{"formula": "Pca2_1 HfO2 (010) slab in vacuum (6 cation layers)", "case": "P ∥ c, 1 × (O → 2 F) per face, 26 Å² cell", "xc": "r²SCAN on r²SCAN+rVV10 geometries", "remark": "not checked against measurements; the bare film is only metastable", "ΔE_rxn per O exchanged for 2 F (clean-slab reference, HF consumed, H2O formed, negative if favored) [eV]": -2.723}
{"formula": "bare molybdenum (110) substrate", "case": "band of the symmetric stretch of H bonded to Mo and Si (mixed with the antisymmetric stretch of H bonded to Mo and Si; 2 modes per cell) at the reacting site after the step SiH3(NiPr2) → SiH3* + NiPr2*, 1.1 nm² surface cell", "xc": "r²SCAN+rVV10", "remark": "such values missed their lab check in r2SCAN+rVV10; the product may have lower forms", "intensity-weighted average harmonic wavenumber [cm^-1]": 1530, "harmonic vibrational frequency upon H-to-D isotopic substitution [cm^-1]": 1088}
{"formula": "the aqueous cleavage of the Zr-O bond of Zr(OSiH3)2(OH)-OSiH3 (a cluster model of a silicate of Zr) by HF with H3O⁺", "case": "3 further explicit waters, etchant at 1 mol/L, its parts already together, a path on which the metal first binds the new group", "xc": "ωB97M-V/SMD//B3LYP-D4", "remark": "this method missed its lab check; the metal has fewer neighbors than in many solids, so may react far more easily than its film; the metal may hold too few waters; ωB97M-V's barriers on metals are below measured ones; forms with a further bridge, which can be much lower, were left out", "gas-phase electronic energy term in the Gibbs free energy barrier ΔG‡ at 25 °C [kJ/mol]": -4.7, "continuum solvation correction ΔΔG_solv to the free-energy barrier at 25 °C [kJ/mol]": 30.1, "ZPE correction to the activation free energy at 25 °C [kJ/mol]": -0.1, "thermal enthalpy contribution to ΔG‡ at 25 °C [kJ/mol]": -0.2, "activation entropy term −TΔS‡ at 25 °C [kJ/mol]": 3.7}
{"formula": "dissociation of SiOC(CH3)(CHC(CH3)(O))* into acac* and Si* on Pt(111)", "case": "acac: acetylacetonate", "xc": "rev-vdW-DF2", "remark": "this method missed its lab check", "forward activation barrier from the adsorbed reactant [eV]": 0.93}